Simulation summary

formula; symmetry; system; theory; remark; result
YTaN2; Pnma; (010) surface, 4.8 Å film; HSE06; -; density of states within about 0.2 eV of the Fermi energy 0.396 states/eV per atom
Mn-Au-Zn compound MnAuZn2; I-4m2, #119; (100) surface plane, 8.0 Å thick film; r2SCAN; -; "density of states within about 0.2 eV of the Fermi energy 0.408 states/eV per atom; spin polarization P close to the Fermi level -21.69 %; largest local spin magnetic moment μ_spin 4.364 μB"
HfPd2Cu; P4/mmm; (110) surface, 9.4 Å film; r2SCAN+rVV10+SOC; doubtful; density of states within about 0.2 eV of the Fermi energy 0.375 states/eV per atom
Zr-Fe-In compound Zr2FeIn; P4/mmm, #123; (110) surface plane, 11.1 Å thick film; HSE06; -; "density of states within about 0.2 eV of the Fermi energy 0.489 states/eV per atom; spin polarization P close to the Fermi level 20.58 %; largest local spin magnetic moment μ_spin 2.350 μB"
Ta-Nb compound TaNb10; C2/m, #12; (100) surface plane, 16.2 Å thick film; HSE12s; -; density of states within about 0.2 eV of the Fermi energy 1.158 states/eV per atom
Pd3InSn; C2/m; (100) surface, 19.4 Å film; r2SCAN+rVV10; -; density of states within about 0.2 eV of the Fermi energy 0.312 states/eV per atom
HfZr2Se3Te3; Cm; sheet, 1 layer; rVV10; -; density of states within about 0.2 eV of the Fermi energy 0.225 states/eV per atom
Zr2Ni4InGa; P-3m1; -; HSE06; -; density of states within about 0.2 eV of the Fermi energy 0.504 states/eV per atom
Ba-Cu-Ga compound Ba8CuGa2; C2/m, #12; (110) surface plane, 10.8 Å thick film; HSE06; -; density of states within about 0.2 eV of the Fermi energy 1.016 states/eV per atom
La2Ir; -; (10-10) film, about 11 Å thick, with Lu for the outermost La; r2SCAN; -; density of states within about 0.2 eV of the Fermi energy 0.695 states/eV per atom
Sc-Pd-Ag-Ga compound ScPd2AgGa2; P-3m1, #164; (11-20) surface plane, 8.8 Å thick film; HSE06; -; density of states within about 0.2 eV of the Fermi energy 0.361 states/eV per atom
Ni-Ga-Al compound Ni6GaAl5; Cmmm, #65; (010) surface plane, 18.3 Å thick film; PBEsol; -; density of states within about 0.2 eV of the Fermi energy 0.456 states/eV per atom
barium lanthanum oxide (BaLa2O2); I4/mmm, #139; (101) surface plane, 8.1 Å thick film; PBEsol; -; density of states within about 0.2 eV of the Fermi energy 1.127 states/eV per atom
Mg-Y-Al compound MgYAl; P-62m, #189; (10-10) surface plane, 6.3 Å thick film; HSE06; -; density of states within about 0.2 eV of the Fermi energy 0.720 states/eV per atom
TiZnGa; P-6m2; (11-20) surface, 8.4 Å film; r2SCAN+SOC; -; density of states within about 0.2 eV of the Fermi energy 0.617 states/eV per atom
Ta-Nb-Ga compound Ta2NbGa2; P4/mbm, #127; (100) surface plane, 6.8 Å thick film; WC; -; density of states within about 0.2 eV of the Fermi energy 0.820 states/eV per atom
La-Zr-Ir compound LaZr2Ir2; I4/mmm, #139; (100) surface plane, 9.0 Å thick film; r2SCAN+SOC; -; density of states within about 0.2 eV of the Fermi energy 1.115 states/eV per atom
Zr-Ta-Nb compound ZrTa2Nb3; P4/mmm, #123; (110) surface plane, 4.7 Å thick film; r2SCAN; doubtful; density of states within about 0.2 eV of the Fermi energy 1.288 states/eV per atom
Nb-Ru-Cu compound NbRuCu; I4mm, #107; (110) surface plane, 11.4 Å thick film; PBEsol; -; density of states within about 0.2 eV of the Fermi energy 0.636 states/eV per atom
yttrium rhodium aluminum germanide (Y2RhAl4Ge2); I4/mmm, #139; (100) surface plane, 4.2 Å thick film; PBEsol; -; density of states within about 0.2 eV of the Fermi energy 0.448 states/eV per atom
L12 titanium trialuminide(111) surface; Pm-3m, #221; 9.1 Å thick film; r2SCAN; -; density of states within about 0.2 eV of the Fermi energy 0.369 states/eV per atom
C2SbSc4Te(11-20) surface; P-6m2, #187; 8.6 Å thick film; PBEsol; doubtful: this method may have relaxed the cell to another structure than the given one; density of states within about 0.2 eV of the Fermi energy 0.310 states/eV per atom
Ca-Ni-Ga compound CaNi2Ga2; I4/mmm, #139; (100) surface plane, 6.1 Å thick film; LDA; -; density of states within about 0.2 eV of the Fermi energy 0.535 states/eV per atom
vanadium molybdenum oxide (V2MoO6); P4_2/mnm, #136; (001) surface plane, 12.3 Å thick film; PBEsol; -; "density of states within about 0.2 eV of the Fermi energy 0.617 states/eV per atom; spin polarization P close to the Fermi level 21.24 %; largest local spin magnetic moment μ_spin 0.816 μB"
ordered Sr0.5Ca2.5Mg2; P4/mmm, #123; -; PBEsol; -; density of states within about 0.2 eV of the Fermi energy 1.025 states/eV per atom
La2PSb2Sc2(100) surface; I4/mmm, #139; 7.2 Å thick film; r2SCAN; -; density of states within about 0.2 eV of the Fermi energy 1.177 states/eV per atom
tungsten silicide (WSi); -; (101)-oriented film, roughly 11 Å in thickness, outermost Si sites occupied by C; PBEsol; -; density of states within about 0.2 eV of the Fermi energy 0.407 states/eV per atom
IrPt8; I4/mmm; (110) surface, 17.6 Å film; OFR2; -; density of states within about 0.2 eV of the Fermi energy 1.796 states/eV per atom
Y-Au-Zn compound Y4Au3Zn; P4/mmm, #123; (110) surface plane, 5.0 Å thick film; PBEsol; -; density of states within about 0.2 eV of the Fermi energy 1.062 states/eV per atom
scandium gallium oxide (Sc4Ga2O); I4/mmm, #139; (100) surface plane, 10.4 Å thick film; SOGGA; -; density of states within about 0.2 eV of the Fermi energy 0.801 states/eV per atom
titanium vanadium carbide (TiVC); I-42d, #122; (110) surface plane, 9.7 Å thick film; v2-sregTM; doubtful: the cells may be in different spin or electronic states, so their differences needn't come from the stated change; density of states within about 0.2 eV of the Fermi energy 0.895 states/eV per atom
Cr-Pd compound Cr3Pd7; C2/m, #12; -; r2SCAN; not the ground state; "density of states within about 0.2 eV of the Fermi energy 0.975 states/eV per atom; spin polarization P close to the Fermi level 68.18 %; largest local spin magnetic moment μ_spin 3.519 μB"